With r²SCAN+rVV10, we obtain for SiMe3Cl adsorbed on bare Ge(100), with buckled dimers (p(2×2)) (not dissociated, surface concentration 0.78E14 cm-2) an adsorption-induced deformation energy of the surface of 0.05 eV, a deformation energy of the adsorbate of 0.05 eV, an interaction term of the adsorption energy, with adsorbate and surface in their deformed geometries of -0.71 eV and a nonlocal vdW term of the adsorption energy of -0.36 eV.
With r²SCAN+rVV10, we obtain for TiCl₄ on unpassivated, bare Pt(111) (not dissociated, surface concentration 0.94E14 cm-2) (remark: the program warned about an electronic state) an adsorption-induced deformation energy of the surface of 0.23 eV, a deformation energy of the adsorbate of 2.87 eV, an interaction term of the adsorption energy, with adsorbate and surface in their deformed geometries of -5.00 eV, a nonlocal vdW term of the adsorption energy of -0.76 eV, a zero-point energy change upon adsorption (ΔZPE) of 0.01 eV and a maximum adsorbate vibrational wavenumber (harmonic approximation) of 439 cm^-1.
With r²SCAN+rVV10, we obtain for SiMe2(NMe2)2 adsorbed on bare monoclinic ZrO2(-111) (coverage 0.75 per nm², intact) an adsorption-induced deformation energy of the surface of 0.31 eV, a deformation energy of the adsorbate of 0.75 eV, an interaction term of the adsorption energy, with adsorbate and surface in their deformed geometries of -2.89 eV and a nonlocal vdW term of the adsorption energy of -0.77 eV.
With r²SCAN+rVV10, we obtain for fluorine adatom on bare amorphous Al₂O₃ (at an adsorbate coverage of 0.90 per square nanometre) (remark: one small patch, and a learned potential made the glass; a bond of the surface opens) an adsorption-induced deformation energy of the surface of 3.98 eV, an interaction term of the adsorption energy, with adsorbate and surface in their deformed geometries of -7.31 eV, a nonlocal vdW term of the adsorption energy of -0.07 eV, a zero-point energy change upon adsorption (ΔZPE) of 0.07 eV and a maximum adsorbate vibrational wavenumber (harmonic approximation) of 607 cm^-1.
With r²SCAN+rVV10, we obtain for SiH2(NHtBu)2 adsorbed on bare rutile SnO2(110) (not dissociated, surface concentration 0.58E14 cm-2) (remark: at best metastable, as a reacted form is lower in r2SCAN+rVV10) an adsorption-induced deformation energy of the surface of 0.53 eV, a deformation energy of the adsorbate of 0.83 eV, an interaction term of the adsorption energy, with adsorbate and surface in their deformed geometries of -3.97 eV and a nonlocal vdW term of the adsorption energy of -0.82 eV.
With r²SCAN+rVV10, we obtain for GaCl adsorbed on α-cristobalite SiO2(101) with 4.9 single silanols per nm² (coverage 0.61 per nm², intact) an adsorption-induced deformation energy of the surface of 0.32 eV, a deformation energy of the adsorbate of 0.09 eV, an interaction term of the adsorption energy, with adsorbate and surface in their deformed geometries of -1.11 eV, a nonlocal vdW term of the adsorption energy of -0.16 eV, a zero-point energy change upon adsorption (ΔZPE) of 0.02 eV and a maximum adsorbate vibrational wavenumber (harmonic approximation) of 273 cm^-1.
With r²SCAN+rVV10, we obtain for Si(nPr)Cl3 adsorbed on Si(100)-(2×1), with one H on each dimer atom (not dissociated, surface concentration 0.85E14 cm-2) an adsorption-induced deformation energy of the surface of 0.00 eV, a deformation energy of the adsorbate of 0.00 eV, an interaction term of the adsorption energy, with adsorbate and surface in their deformed geometries of -0.39 eV and a nonlocal vdW term of the adsorption energy of -0.32 eV.
Calculations on CF adsorbed on OH-terminated amorphous HfO₂ (6.7 OH nm⁻²) (not dissociated, surface concentration 0.84E14 cm-2) with r²SCAN+rVV10 (remark: one small patch, and a learned potential made the glass; at best metastable, as a reacted form is lower in r2SCAN+rVV10; a bond of the surface opens) yield an adsorption-induced deformation energy of the surface of 2.00 eV, a deformation energy of the adsorbate of 0.25 eV, an interaction term of the adsorption energy, with adsorbate and surface in their deformed geometries of -4.89 eV, a nonlocal vdW term of the adsorption energy of -0.17 eV, a zero-point energy change upon adsorption (ΔZPE) of 0.11 eV and a maximum adsorbate vibrational wavenumber (harmonic approximation) of 1230 cm^-1.
With r²SCAN+rVV10, we obtain for bis(bis(trimethylsilyl)amido)germanium adsorbed on bare Cu(111) (not dissociated, surface concentration 0.67E14 cm-2) an adsorption-induced deformation energy of the surface of 0.06 eV, a deformation energy of the adsorbate of 0.96 eV, an interaction term of the adsorption energy, with adsorbate and surface in their deformed geometries of -3.14 eV and a nonlocal vdW term of the adsorption energy of -1.42 eV.
With r²SCAN+rVV10, we obtain for MoOCl₄ on the TiN(111) surface passivated by a complete layer of NH where the next N layer would be (not dissociated, surface concentration 1.08E14 cm-2) (remark: an idealized termination) an adsorption-induced deformation energy of the surface of 0.11 eV, a deformation energy of the adsorbate of 0.22 eV, an interaction term of the adsorption energy, with adsorbate and surface in their deformed geometries of -3.21 eV, a nonlocal vdW term of the adsorption energy of -0.48 eV, a zero-point energy change upon adsorption (ΔZPE) of 0.00 eV and a maximum adsorbate vibrational wavenumber (harmonic approximation) of 1066 cm^-1.
With r²SCAN+rVV10, we obtain for the H₂O adsorption complex on an isolated two-dimensional WSe₂ single layer (not dissociated, surface concentration 0.66E14 cm-2) an adsorption-induced deformation energy of the surface of 0.00 eV, a deformation energy of the adsorbate of 0.00 eV, an interaction term of the adsorption energy, with adsorbate and surface in their deformed geometries of -0.14 eV, a nonlocal vdW term of the adsorption energy of -0.08 eV, a zero-point energy change upon adsorption (ΔZPE) of 0.02 eV and a maximum adsorbate vibrational wavenumber (harmonic approximation) of 3875 cm^-1.
Calculations on HBr on W(110) bearing a (2×1) half layer of O at threefold sites (not dissociated, surface concentration 0.88E14 cm-2) with r²SCAN+rVV10 (remark: at best metastable, as a reacted form is lower in r2SCAN+rVV10) yield an adsorption-induced deformation energy of the surface of 0.04 eV, a deformation energy of the adsorbate of 0.00 eV, an interaction term of the adsorption energy, with adsorbate and surface in their deformed geometries of -0.43 eV, a nonlocal vdW term of the adsorption energy of -0.21 eV, a zero-point energy change upon adsorption (ΔZPE) of 0.04 eV and a maximum adsorbate vibrational wavenumber (harmonic approximation) of 2469 cm^-1.
Calculations on NH₃ on unpassivated, bare Ni(100) (not dissociated, surface concentration 1.04E14 cm-2) with r²SCAN+rVV10 yield an adsorption-induced deformation energy of the surface of 0.11 eV, a deformation energy of the adsorbate of 0.01 eV, an interaction term of the adsorption energy, with adsorbate and surface in their deformed geometries of -1.39 eV, a nonlocal vdW term of the adsorption energy of -0.16 eV, a zero-point energy change upon adsorption (ΔZPE) of 0.10 eV and a maximum adsorbate vibrational wavenumber (harmonic approximation) of 3535 cm^-1.
With r²SCAN+rVV10, we obtain for SiH2(NMe2)2 adsorbed on bare cubic TaN(100), distorted (coverage 0.65 per nm², intact) (remark: the thin slab distorts; the surface is metastable, as it has a lower form) an adsorption-induced deformation energy of the surface of 0.51 eV, a deformation energy of the adsorbate of 2.25 eV, an interaction term of the adsorption energy, with adsorbate and surface in their deformed geometries of -5.86 eV and a nonlocal vdW term of the adsorption energy of -0.85 eV.
With r²SCAN+rVV10, we obtain for Hf(MeCp)2Me(OMe) adsorbed on amorphous Si2N2O with 1.7 NH2, 3.4 OH and 3.4 NH per nm² (coverage 0.85 per nm², intact) (remark: one small patch, and a learned potential made the glass; the surface is metastable, as it has a lower form) an adsorption-induced deformation energy of the surface of 0.06 eV, a deformation energy of the adsorbate of 0.06 eV, an interaction term of the adsorption energy, with adsorbate and surface in their deformed geometries of -1.19 eV and a nonlocal vdW term of the adsorption energy of -0.65 eV.
Calculations on AlMe2(OiPr) adsorbed on bare AlN(10-10) (coverage 0.59 per nm², intact) with r²SCAN+rVV10 (remark: at best metastable, as a reacted form is lower in r2SCAN+rVV10) yield an adsorption-induced deformation energy of the surface of 0.38 eV, a deformation energy of the adsorbate of 1.21 eV, an interaction term of the adsorption energy, with adsorbate and surface in their deformed geometries of -5.68 eV and a nonlocal vdW term of the adsorption energy of -0.52 eV.